Simulation summary

MeSH adsorbed on hydroxylated α-Al2O3(0001), with 15.3 bridging OH per nm², coverage 0.73 per nm², intact
functional: HSE06-D3//r2SCAN+rVV10
remark: not checked against measurements
E<sub>slab</sub>+ads − E<sub>slab</sub> − E<sub>ads</sub>,free: -0.54 eV

the gas-phase silylation TiF4 + SiH4 → Ti(SiH3)F3 + HF
functional: ωB97X-D3(BJ)
Ti-Si bond length in the first product (bond formed by the reaction): 2.54 angstrom
Mayer bond order (MBO) of the newly formed Ti–Si bond in the first product: 0.96
Hirshfeld stockholder charge on the first product's titanium atom: 0.65 e
new H–F bond length in the second product: 0.93 angstrom
Mayer's bond order for the new hydrogen-fluorine bond in the second-listed product: 0.97

amorphous InGaZnO4, Ga atom (bonded to 4 O and 1 H; to 4 O without the defect; 1.68 Å from the defect) at an O vacancy holding two H (charge 0; as two H on metals; the missing O was bonded to 2 Ga and 1 Zn; nearest metals Ga at 1.9 Å, Zn at 2.1 Å, Ga at 2.5 Å, Ga at 3.1 Å and Zn at 3.4 Å)
functional: HSE06 on r2SCAN geometries
remark: such values missed their lab check; a learned potential made the glass
⁷¹Ga quadrupole coupling C_Q (eQV_zz/h): 15.5 MHz

Me-amd* + NH<sub>3</sub>* → HMe-amd* + NH<sub>2</sub>* on the Ir(111) surface, HMe-amd: N,N'-dimethylacetamidine, Me-amd: N,N'-dimethylacetamidinate
functional: rev-vdW-DF2
remark: this method missed its lab check
E<sub>a</sub> relative to separately adsorbed reactants: 0.85 eV

amorphous In-Ga-Zn oxide (In:Ga:Zn = 4:2:3), O atom (bonded to 3 In and 1 Zn; 3.10 Å from the defect) at interstitial H (charge -1; as H on metal; nearest metals In at 1.9 Å, In at 1.9 Å, Zn at 3.5 Å, Zn at 3.5 Å and In at 3.6 Å)
functional: r2SCAN
remark: not checked against measurements; a learned potential made the glass; usually not the lowest form at this charge; includes a lasting rearrangement of the glass; without the cell's charged background, about 0.2 eV higher per unit of positive charge; with the core hole its sign may differ
initial-state O 1s core-level binding energy shift relative to the O average in the defect-free film: -0.02 eV
defect-induced initial-state shift in the O 1s binding energy of the same atom: -0.17 eV

bare Cu(111), reaction HfCl4 → HfCl3* + Cl* at a full inhibitor layer of CF3COOH (bound by CF3COOH → C2O2F3* + ½ H2; 6.1 per nm²), 1.48 nm² cell
functional: optB88-vdW//r2SCAN+rVV10
remark: not checked against measurements; the inhibitors move aside, over an unknown barrier
E(adsorbed products) − E(separated reactants): -0.18 eV

trivalent germanium defect (bonded to two Ge and one O) capped with F near the (001) Ge/SiO<sub>2</sub> interface, 0.6 Å from interface 1 on the Ge side
functional: HSE06
remark: one site in one model; the site was built around H, so may be tight; a lower structure may be missing; not checked against measurements
ΔE<sub>pass</sub> (molecular F<sub>2</sub> reference, E<sub>F</sub> at Ge midgap, negative if exothermic): -3.79 eV
HF passivation energy E<sub>pass</sub> with 1/2 H<sub>2</sub> evolved (E<sub>F</sub> = E<sub>v</sub> + E<sub>g</sub>/2 of Ge, exothermic if negative): -0.89 eV

subsurface interstitial C under the Si-terminated TaSi2(10-12) surface, 1.0 C atoms/nm², most stable site up to 2.15 Å deep
functional: rev-vdW-DF2
C vib. freq. (fixed host, min. of 3 modes): 336 1/cm
second lowest of the three C normal-mode frequencies in a rigid host: 478 1/cm
highest of the three vibrational frequencies of C (host atoms fixed): 805 1/cm